CsIO3 (P21/m): calculated and measured properties

Density
- lab: 4.83 g/cm³ (monoclinic)
- calculated, r²SCANh: 4.34 g/cm³